Calculated properties

| Crystal | Symmetry | System | Theory | Remark | Result |
|---|---|---|---|---|---|
| La8GeP3Te4 | R-3m | - | r2SCAN+rVV10 | - | occupation n_5d per La atom 2.0; occupation n_4f per La atom 0.2; band center ε_4f − E_F of occupied La states -2.18 eV; occupation n_4s per Ge atom 1.3; band center ε_4s − E_F of occupied Ge states -7.69 eV; occupation n_4p per Ge atom 3.0 |
| cubic Ba4Bi3NiO12 | Im-3m, No. 229 | - | r2SCAN+U | - | calculated band gap E_g 0.00 eV |
| K2ZrTeO6 | Fm-3m | - | r2SCAN | - | elastic stiffness C11 369 GPa; elastic stiffness C12 69.0 GPa; elastic stiffness C44 95.8 GPa |
| monoclinic V2IrPt8 | C2/m, No. 12 | - | r2SCAN | - | resistivity × MFP, worst axis 16.5 ×10⁻¹⁶ Ω m²; transport spin polarization P_t 19 % |
| tetragonal CoFeRhSe4 | P4_122, No. 91 | - | r2SCAN | - | nearest-neighbour Co–Se distance 2.39 Å; nearest-neighbour Fe–Se distance 2.42 Å; nearest-neighbour Rh–Se distance 2.48 Å |
| monoclinic Cu3InTiSe4 | P2_1/m, No. 11 | - | r2SCAN | - | nearest-neighbour Ti–Se distance 2.35 Å; nearest-neighbour Cu–Se distance 2.42 Å; nearest-neighbour In–Se distance 3.07 Å |
| tetragonal Sc5PSe4 | I4/m, No. 87 | - | r2SCAN | - | heat of formation -1.84 eV atom⁻¹ |
| CoRhAs6 | C2/m | - | r2SCAN | - | heat of formation -0.38 eV atom⁻¹ |
| rhombohedral YRu2RhGa4 | R-3m, No. 166 | - | r2SCAN | - | zz component of the Y electric-field-gradient tensor in its principal axis system -1.24 ×10²¹ V/m²; electric field gradient asymmetry η at the yttrium nucleus 0.00; zz component of the Rh electric-field-gradient tensor in its principal axis system -1.99 ×10²¹ V/m²; electric field gradient asymmetry η at the rhodium nucleus 0.00 |
| orthorhombic Zr3NiIr2GaAl2 | Amm2, No. 38 | - | r2SCAN | metallic, and in good metals electrons carry most of the heat | B/G 2.46; v_l 5.29 km s⁻¹; v_t 2.71 km s⁻¹; Debye sound velocity v_D 3.04 km s⁻¹; Θ_D 354 K; minimum lattice contribution to the thermal conductivity 0.91 W/m-K |
| Ca3Pd | Cmcm | - | r2SCAN | - | elastic stiffness C11 50.4 GPa; elastic stiffness C12 22.7 GPa; elastic stiffness C13 21.2 GPa; elastic stiffness C22 34.7 GPa; elastic stiffness C23 14.0 GPa; elastic stiffness C33 42.0 GPa |
| trigonal USnCl6 | P-31c, No. 163 | - | HSE06 | - | calculated E_g (direct) 2.76 eV |
| tetragonal Ba2YbTaO6 | I4/m, No. 87 | - | r2SCAN | - | μ_0M_s 0.079 T |
| cubic Ra2CeUO6 | Fm-3m, No. 225 | - | r2SCAN+U | - | occupation n_5f per U atom 2.6; mean energy of the filled uranium 5f states measured from the valence band edge -3.37 eV; occupation n_2p per O atom 4.8; mean energy of the filled oxygen 2p states measured from the valence band edge -4.63 eV |
| CaIrPt | Imma | 193Ir Mössbauer spectrum | r2SCAN | - | chemical isomer shift of Ir relative to iridium metal 0.96 mm/s |
| CoAuSb2 | P-3m1 | - | r2SCAN | - | occupation n_3d per Co atom 8.1; band center ε_3d − E_F of occupied Co states -1.68 eV; occupation n_5d per Au atom 9.6; band center ε_5d − E_F of occupied Au states -5.07 eV; occupation n_5s per Sb atom 1.7; band center ε_5s − E_F of occupied Sb states -9.73 eV |
| monoclinic NaAuP | C2/m, No. 12 | - | HSE06 | - | calculated band gap with SOC 0.00 eV |
| orthorhombic Sr2SnN2 | Cmce, No. 64 | - | r2SCAN | - | heat of formation -0.71 eV atom⁻¹ |
| SrMg2Ga4 | Immm | - | r2SCAN | - | rigidity modulus 26.3 GPa; E 67.3 GPa; Poisson ratio 0.28; density 4.40 g/cm³; bulk modulus (K) 49.3 GPa; universal anisotropy factor A_U 1.9 |
| Au5Sb | C2/m | - | r2SCAN | - | resistivity × MFP, worst axis 12.3 ×10⁻¹⁶ Ω m² |
| C21H10BrClMnNO4 | P-1 | - | r2SCAN+rVV10 | - | occupation n_2p per C atom 2.6; mean energy of the filled carbon 2p states measured from the valence band edge -5.27 eV; occupation n_2p per O atom 4.4; mean energy of the filled oxygen 2p states measured from the valence band edge -5.87 eV; occupation n_4p per Br atom 5.5; mean energy of the filled bromine 4p states measured from the valence band edge -1.26 eV |
| monoclinic Mo2N3 | Cm, No. 8 | - | r2SCAN | - | resistivity × MFP, worst axis 283 ×10⁻¹⁶ Ω m² |
| Y3SnC | Pm-3m | - | r2SCAN | - | CIELAB lightness L* 72; redness (a*) 0.00; yellowness (b*) 8; colour coordinate C* (CIELAB) 8 |
| NaNdS2 | R-3m | - | r2SCAN | - | average Bader volume per Na atom 9.6 Å³; average Bader volume per Nd atom 19.0 Å³; average Bader volume per S atom 34.6 Å³ |
| monoclinic Ba6AuP3 | P2_1/m, No. 11 | - | r2SCAN+SOC | - | spin-orbit-induced spin splitting in the valence band 0.00 meV; spin-splitting parameter α of the valence band 0.00 eV Å; magnitude of the conduction-band spin splitting 0.00 meV; conduction band spin splitting parameter α_c 0.00 eV Å |
| monoclinic C10H6Cl4CuI2N2 | C2/m, No. 12 | - | r2SCAN+rVV10 | - | nearest-neighbour Cu–Cl distance 2.30 Å |
| tetragonal Cs2KFeOF5 | I4mm, No. 107 | - | r2SCAN+U shifted to the HSE06 gap | - | lowest photon energy with direct absorption coefficient α_dir ≥ 1 μm⁻¹ 3.75 eV; calculated absorption onset energy minus bandgap 0.09 eV; lowest photon energy with direct absorption coefficient α_dir ≥ 10 μm⁻¹ 5.07 eV; direct absorption coefficient at 589 nm 0.00 per μm; ideal solar cell efficiency for a 0.5 μm thick absorber with direct absorption only 0.3 % |
| orthorhombic Mn2Al5Ge5 | Cmcm, No. 63 | - | r2SCAN | - | zz component of the Mn electric-field-gradient tensor in its principal axis system -4.54 ×10²¹ V/m²; electric field gradient asymmetry η at the manganese nucleus 0.53; absolute value of the nuclear quadrupole coupling constant of manganese 36.2 MHz; Mn NQR frequency ν_NQR (highest line) 10.3 MHz |
| Sr2AgAu | Pmc21 | - | r2SCAN | - | volume 30.3 Å³ per atom |
| Rb7H5Se | Cmcm | - | r2SCAN+rVV10 | - | ΔE(VB1–VB2) 0.00 eV |
| monoclinic C12H12B2N4 | P2_1/c, No. 14 | - | r2SCAN+rVV10 | - | occupation n_2p per N atom 4.0; mean energy of the filled nitrogen 2p states measured from the valence band edge -5.66 eV |
| rhombohedral Li8NpO6 | R-3, No. 148 | - | r2SCAN+U | - | magnitude of the spin contribution to the neptunium magnetic moment in the presence of SOC 2.48 μ_B; total spin magnetization with SOC 2.87 μB per formula unit |